Computed values

compound  symmetry  system  theory  remark  γ_surf [J/m²]  measured
(311)-oriented Au1 Ge2 surface  Fm-3m  film thickness 9.3 Å  GGA-PBEsol  -  0.7  -
(10-10)-oriented Co1 Rh1 surface  R-3m  film thickness 6.0 Å  MACE-MPA-0 (machine-learned potential)  -  2.1  -
(101)-oriented Pb2 Pd1 surface  I4/mcm  film thickness 8.9 Å  r²SCAN  doubtful: it includes the strain energy of another functional's geometry  0.5  -
(010)-oriented silica surface  Pna2_1  film thickness 7.1 Å  PBE+D3  doubtful: it includes the strain energy of another functional's geometry  1.9  SiO2 (phase not stated): mean surface energy 0.287 J/m² (surface free energy in vacuo)
(110)-oriented zircon-type BTaO4 surface  -  film thickness 13.2 Å  GGA-PBEsol  -  1.7  -
(100)-oriented Ge1 Sn1 surface  Fmmm  film thickness 8.2 Å  GGA-PBE  -  0.4  -
(100)-oriented Fe6 Mn1 surface  C2/m  film thickness 4.4 Å  GGA-PBEsol  -  3.1  -
(100)-oriented C1 Ge1 Mn2 Y1 surface  Cmcm  film thickness 5.6 Å  PET-OMat-S (machine-learned potential)  -  1.8  -
(11-20)-oriented Pb2 S1 Te1 surface  R-3m  film thickness 8.7 Å  r²SCAN  doubtful: it includes the strain energy of another functional's geometry  0.3  -
(010)-oriented Mo2 Ta1 Ti1 surface  Imm2  film thickness 4.4 Å  EAM (force field)  -  1.9  -
(100)-oriented C1 K1 surface  Immm  film thickness 4.7 Å  PBE+D3(BJ)  doubtful: it includes the strain energy of another functional's geometry  0.4  -
YPbPSe  P4/mmm  (110) surface, 8.9 Å film  GGA-PBE  -  0.4  -
(11-20)-oriented Hf1 S6 Zr2 surface  P-3m1  film thickness 4.7 Å  GGA-PBE  doubtful: it includes the strain energy of another functional's geometry  0.0  -
ZrTiSi2  Pmc21  (010) surface, 15.4 Å film  PET-OMat-S (machine-learned potential)  -  2.1  -
(111)-oriented manganese surface  Fm-3m  film thickness 6.1 Å  revPBE  doubtful: it includes the strain energy of another functional's geometry  2.6  -
WSnS2Te2  Imm2  (110) surface, 10.7 Å film  PET-MAD-S 1.6 (machine-learned potential)  -  0.3  -
(001)-oriented rock-salt aluminum nitride surface  -  film thickness 22.2 Å  GGA-PBEsol  -  1.5  -
(0001)-oriented La3 Y1 surface  P6_3/mmc  film thickness 12.0 Å  GGA-PBEsol  doubtful: it includes the strain energy of another functional's geometry  0.9  -
(11-20)-oriented C2 Ge3 Si3 Sn2 surface  R3m  film thickness 5.6 Å  PET-MAD-S 1.6 (machine-learned potential)  -  0.7  -
TiPtSi2  Pmn21  (100) surface, 6.1 Å film  GGA-PBE  -  1.1  -
(100)-oriented Cd2 Te3 Zn1 surface  I-4m2  film thickness 9.1 Å  PBE+D3  doubtful: it includes the strain energy of another functional's geometry  0.4  -
(010)-oriented Al1 In2 P2 Sb1 surface  Imm2  film thickness 8.6 Å  r²SCAN+D4  doubtful: it includes the strain energy of another functional's geometry  0.8  -
HfFeSe  F-43m  (110) surface, 4.1 Å film  GGA-PBE  doubtful  1.4  -
(001)-oriented tellurium surface  Pm-3m  film thickness 19.2 Å  r²SCAN  doubtful: it includes the strain energy of another functional's geometry  0.2  -
(010)-oriented Ge1 N2 O1 Si1 surface  Cc  film thickness 8.6 Å  PBE+D3(BJ)  doubtful: it includes the strain energy of another functional's geometry  2.0  -
(110)-oriented Pb2 S1 Se1 surface  P4/mmm  film thickness 12.0 Å  GGA-PBE  doubtful: it includes the strain energy of another functional's geometry  0.1  -
(11-20)-oriented Cu1 Ni1 surface  P-6m2  film thickness 6.2 Å  GGA-PBEsol  -  2.4  -
potassium tetrachloroaurate(III)  I4/mcm  (100) surface plane, film thickness 10.6 Å  PET-OMAD-S+D3(BJ) (machine-learned potential)  -  0.2  -
(110)-oriented C2 Ti1 V1 surface  P4/mmm  film thickness 12.6 Å  PET-OMAD-S (machine-learned potential)  -  1.6  -
HfSiO4  I41/amd  (110) surface, 9.4 Å film  SevenNet-0 (machine-learned potential)  -  1.2  -
SnS2  Fd-3m  (001) surface, 5.2 Å film  GGA-PBEsol  -  0.4  -
(0001)-oriented lithium bismuthide surface  P6_3/mmc  film thickness 8.5 Å  PET-MAD-S 1.6 (machine-learned potential)  -  0.4  -